With r2SCAN+rVV10, we obtain for a film of Pt(111) on baddeleyite-type HfO2(001) (remark: this method failed a lab check: a work of adhesion's change between two substrates) a work of separation of 1.40 J/m², a work of adhesion (at most twice the metal's surface energy) of 1.40 J/m² and a contact angle of 110 degrees. Calculations on cubic GaN(110) grown on SrSnO3(001) with r2SCAN+rVV10 yield a work of separation of 2.57 J/m², a shortest distance across of 1.84 Å and an interface dipole of 0.309 eV.